MgO, nickel atom occupying a magnesium lattice site, charge +1, spin 1/2, about D4h symmetry, nucleus: Mg with 6 O at 2.08 to 2.11 Å, 4.23 Å from the atom with the most spin, mean of 2 alike; r²SCAN on HSE06 geometries (remark: the isotropic part lacks core polarization); A_iso(²⁵Mg): -2.26 MHz; anisotropic ²⁵Mg hyperfine coupling constant b (A∥ = a + 2b): -0.38 MHz